Calculations on a surface As atom (bonded to 2 Ga and As; 0.2 Å below the adsorbate-free surface's top heavy atom) beside reacted SiMe3(NMe2) (turned into C5H16NSi (with H from the slab, with no bond to the surface)) on GaAs(100)-(2×2), ending in As dimers with one H each (coverage 0.78 × 10¹⁴ cm⁻²) with r2SCAN+rVV10 (remark: other products may be lower) yield a length of the shortest arsenic–gallium bond of 2.46 Å, a max. As-Ga bond distance of 2.47 Å and an As-As bond distance of 2.51 Å.